Computed values

| compound | symmetry | case | method | remark | result |
|---|---|---|---|---|---|
| IGZO | P2/m, No. 10 | gallium-on-indium antisite defect (Ga_In), Ga and Zn ordered in rows, charge 0, on the In site with 6 O at 2.17 to 2.23 Å, atom: Ga with 6 O at 2.01 to 2.12 Å, part of the defect | r2SCAN ΔSCF | such values missed their lab check, which had only other elements | Ga 2p core-level shift relative to the perfect crystal 0.02 eV; initial-state term of ΔEB(Ga 2p) (defective minus perfect crystal) 0.04 eV; screening contribution to the Ga 2p binding-energy shift with respect to the pristine crystal -0.02 eV |
| beta-gallium(III) oxide | - | gallium-carbon pair (Ga_i–C_O), charge +3, on the Ga site with 4 O at 1.84 to 1.87 Å and the O site with 3 Ga at 1.84 to 1.94 Å, atom: Ga with 3 O at 1.80 to 2.00 Å and 1 C at 1.91 Å, part of the defect | PBEsol ΔSCF on r2SCAN geometries | such values missed their lab check, which had only other elements | Ga 2p XPS chemical shift vs. the mean of all gallium sites in the defect-free crystal 0.99 eV |